At the DFT (r2SCAN) level, ScMgZr2 [Pmm2] shows a 3d-projected local density of states at the Fermi level per eV per scandium atom of 0.81 and a 4d-projected local density of states at the Fermi level per eV per zirconium atom of 0.87.
At the r2SCAN shifted to the HSE06 gap level, TlGaF4 [C2/c] shows an E_onset (direct absorption, α = 1/μm) of 5.58 eV, a calculated absorption onset energy minus bandgap of 0.26 eV, an E_onset (direct absorption, α = 10/μm) of 5.64 eV, an α_direct at λ = 589 nm of 0.00 per μm and a maximum theoretical PV efficiency for a 0.5-micrometer-thick absorber (direct absorption only) of 0.0 %.
At the DFT (r2SCAN) level, In4AuPdEu2 [Amm2] shows a zz component of the Pd electric-field-gradient tensor in its principal axis system of 4.29 ×10²¹ V/m², an asymmetry parameter of the electric field gradient at Pd of 0.61, an abs(CQ) for Pd of 68.5 MHz and a maximum palladium nuclear quadrupole resonance (NQR) frequency of 19.3 MHz.
According to r2SCAN+U, CuMg2Co3O8 [R3m] has an effective hole mass parallel to the ab plane of 5.3 mₑ and an effective mass of holes in the c direction of 6.8 mₑ.
At the r2SCAN+rVV10 level, C5H3Ag2N3O5 [P21/c] shows an Ag 4d electron count per atom (filled states) of 9.9, an occupied Ag 4d band centre relative to the VBM of -1.91 eV, a C 2p electron count per atom (filled states) of 2.2, an occupied C 2p band centre relative to the VBM of -6.05 eV, an O 2p electron count per atom (filled states) of 4.6 and an occupied O 2p band centre relative to the VBM of -4.25 eV.
At the DFT (r2SCAN) level, Ba2ZnS2F2 [P-4m2] shows a density-of-states mass of conduction electrons of 0.42 mₑ, a Nc at 300 K of 6.9e+18 per cm³, an energy separation to the next conduction band of 0.60 eV, a mh of 1.9 mₑ, a DOS effective mass m*_DOS (holes) of 5.3 mₑ and an effective valence band density of states (300 K) of 3e+20 per cm³.
At the DFT (r2SCAN) level, ZnPdZr2 [I4/mmm] shows a g(EF) of 1.02 per eV per atom.
At the r2SCAN+rVV10 level, GaY3Te2 [Immm] shows a calculated SOC-corrected band gap of 0.00 eV.